compound  symmetry  functional  remark  result
Al$_{4}$AuCu$_{5}$Ga$_{2}$O$_{12}$  P2/m, no. 10  r²SCAN  -  decomposition energy ΔE$_{d}$ (compound minus competing phases) 34 meV per atom
Nb5Bi4  I4/m  r²SCAN  with spin-orbit coupling  decomposition energy ΔE$_{d}$ (compound minus competing phases) 42 meV per atom
calcium lead tungsten oxide CaPb$_{2}$WO$_{6}$  P2$_{1}$/c, no. 14  r²SCAN+rVV10  with spin-orbit coupling  decomposition energy ΔE$_{d}$ (compound minus competing phases) 55 meV per atom
BaLaOSSnY  P4/nmm, no. 129  r²SCAN+rVV10  -  decomposition energy ΔE$_{d}$ (compound minus competing phases) 30 meV per atom; electronic DOS g(E$_{F}$) 0.12 per eV per atom
zirconium tin oxide ZrSn$_{3}$O$_{8}$  P2$_{1}$2$_{1}$2, no. 18  r²SCAN  -  decomposition energy ΔE$_{d}$ (compound minus competing phases) 38 meV per atom
lanthanum aluminum oxide La$_{11}$Al$_{12}$O$_{35}$  Amm2, no. 38  r²SCAN  -  decomposition energy ΔE$_{d}$ (compound minus competing phases) 68 meV per atom; electronic DOS g(E$_{F}$) 0.23 per eV per atom
calcium iron scandium oxide Ca$_{2}$FeScO$_{6}$  P2$_{1}$/c, no. 14  r²SCAN+U  -  decomposition energy ΔE$_{d}$ (compound minus competing phases) 25 meV per atom
strontium bismuth oxide Sr$_{2}$Bi$_{2}$O$_{7}$  Imma, no. 74  r²SCAN+rVV10  -  decomposition energy ΔE$_{d}$ (compound minus competing phases) -58 meV per atom
Lu$_{15}$O$_{48}$PbTcW$_{7}$  P1, no. 1  r²SCANh  -  decomposition energy ΔE$_{d}$ (compound minus competing phases) 20 meV per atom
Ag$_{3}$Hg$_{2}$Mg$_{2}$Na$_{2}$S$_{14}$Tl$_{5}$  C222, no. 21  r²SCAN  -  decomposition energy ΔE$_{d}$ (compound minus competing phases) 30 meV per atom
yttrium vanadium sulfide YV$_{6}$S$_{8}$  P2/m, no. 10  r²SCAN  -  decomposition energy ΔE$_{d}$ (compound minus competing phases) 43 meV per atom
La$_{11}$S$_{8}$Se$_{8}$  C2, no. 5  r²SCAN  -  decomposition energy ΔE$_{d}$ (compound minus competing phases) 28 meV per atom; electronic DOS g(E$_{F}$) 0.33 per eV per atom
VW6MnZn8Al16  Pm  r²SCAN+rVV10  -  decomposition energy ΔE$_{d}$ (compound minus competing phases) 18 meV per atom; electronic DOS g(E$_{F}$) 0.14 per eV per atom
Ba$_{5}$Bi$_{6}$FO$_{17}$Pb  P1, no. 1  r²SCAN  with spin-orbit coupling  decomposition energy ΔE$_{d}$ (compound minus competing phases) 45 meV per atom
niobium pentoxide  P4/n, no. 85  r²SCAN  -  decomposition energy ΔE$_{d}$ (compound minus competing phases) 49 meV per atom
TlBa22BiTh8S56  Cm  r²SCAN+rVV10  with spin-orbit coupling  decomposition energy ΔE$_{d}$ (compound minus competing phases) 21 meV per atom
lithium aluminum oxide Li$_{12}$Al$_{13}$O$_{26}$  R-3, no. 148  r²SCAN  -  decomposition energy ΔE$_{d}$ (compound minus competing phases) 37 meV per atom; electronic DOS g(E$_{F}$) 0.22 per eV per atom
Li2CaSn2Te4  R-3m  r²SCAN  with spin-orbit coupling  decomposition energy ΔE$_{d}$ (compound minus competing phases) 52 meV per atom
As$_{2}$CsMnNaO$_{6}$  P2$_{1}$, no. 4  r²SCAN+U  -  decomposition energy ΔE$_{d}$ (compound minus competing phases) 33 meV per atom
barium lead zirconium sulfide BaPbZr$_{2}$S$_{6}$  P2$_{1}$/m, no. 11  r²SCAN+rVV10  with spin-orbit coupling  decomposition energy ΔE$_{d}$ (compound minus competing phases) 32 meV per atom
RaTiO3  R3m  r²SCAN+rVV10  -  decomposition energy ΔE$_{d}$ (compound minus competing phases) -34 meV per atom
CaMgAl2Si2N6  Pc  r²SCAN  -  decomposition energy ΔE$_{d}$ (compound minus competing phases) 153 meV per atom; cohesive energy per atom 5.43 eV per atom
Ge$_{30}$MgTcTe$_{32}$  Cm, no. 8  r²SCAN+rVV10  with spin-orbit coupling  decomposition energy ΔE$_{d}$ (compound minus competing phases) 67 meV per atom
zinc gallium sulfide Zn$_{2}$Ga$_{2}$S$_{5}$  P1, no. 1  r²SCAN  -  decomposition energy ΔE$_{d}$ (compound minus competing phases) 33 meV per atom
hafnium zirconium tungsten carbide HfZr$_{2}$WC$_{4}$  P6$_{3}$/mmc, no. 194  r²SCAN  -  decomposition energy ΔE$_{d}$ (compound minus competing phases) 17 meV per atom; electronic DOS g(E$_{F}$) 0.06 per eV per atom
Al$_{2}$Ga$_{2}$Re$_{3}$Si$_{4}$Tc  P4mm, no. 99  r²SCAN  -  decomposition energy ΔE$_{d}$ (compound minus competing phases) -4 meV per atom
vanadyl arsenate  P-1, no. 2  r²SCAN+rVV10  -  decomposition energy ΔE$_{d}$ (compound minus competing phases) -18 meV per atom
Ta2W2Co2PbSn  Cmcm  r²SCAN  -  decomposition energy ΔE$_{d}$ (compound minus competing phases) 132 meV per atom; electronic DOS g(E$_{F}$) 0.37 per eV per atom
ordered NaSn$_{0.75}$Ge$_{0.25}$P  R3m, no. 160  r²SCAN+rVV10  -  decomposition energy ΔE$_{d}$ (compound minus competing phases) 36 meV per atom
K2PtP2  Cmcm  r²SCAN+rVV10  with spin-orbit coupling  decomposition energy ΔE$_{d}$ (compound minus competing phases) 32 meV per atom
Ti2BN  Cmcm  r²SCAN  -  decomposition energy ΔE$_{d}$ (compound minus competing phases) 22 meV per atom; electronic DOS g(E$_{F}$) 0.31 per eV per atom
ordered Hf$_{1.5}$Zr$_{1.5}$Mo$_{2}$N$_{3}$S$_{4}$Br$_{3}$  P3, no. 143  r²SCAN  -  decomposition energy ΔE$_{d}$ (compound minus competing phases) 5 meV per atom